DFT results

According to r²SCAN, MgZnS2 (Pmc21, no. 26) (at 300 K) has a lattice thermal conductivity within one 100 nm grain (a) of 8.6 W/(m K), a lattice thermal conductivity within one 100 nm grain (b) of 5.3 W/(m K) and a lattice thermal conductivity within one 100 nm grain (c) of 6.2 W/(m K).

At the r²SCAN + SOC level, positive charge carriers (holes) in Li2BaMg2Ge2 (R-3m, no. 166) (remark: The undoped crystal's own electrons and holes change the coefficient by 10 μV/K or more up to 10²⁰ per cm³ at 300 K, up to 10²⁰ at 600 K and up to 10²⁰ at 900 K, and the second set's often at heavier doping and lower temperature too. Those values, of which some even have their sign reversed, hang on the overlap, and on giving electrons and holes the same relaxation time. r2SCAN can close a real gap. HSE06 gives these bands no gap) shows a Seebeck coefficient at 300 K (doping 1e+18 per cm³) of -33 μV/K, a Seebeck coefficient at 300 K (doping 1e+19 per cm³) of -29 μV/K, a Seebeck coefficient at 300 K (doping 1e+20 per cm³) of 22 μV/K and a Seebeck coefficient at 300 K (doping 1e+21 per cm³) of 22 μV/K.

At the r²SCAN level, SrSiO3 (Pna21, no. 33) shows a vibrational free energy (50 K) of 80 meV/atom, a vibrational free energy (100 K) of 79 meV/atom, a vibrational free energy (200 K) of 69 meV/atom, a vibrational free energy (298 K) of 52 meV/atom, a vibrational free energy (600 K) of -32 meV/atom and a vibrational free energy (1000 K) of -197 meV/atom.

According to HSE06, the Cd 3d5/2 core level of AgCdInS3 (Cm) has a binding energy from the valence band top of 402.09 eV.